B<sub>2</sub>EuS<sub>4</sub> [I422, no. 97] | r²SCAN+rVV10 | E<sub>form</sub> -1.1 eV/atom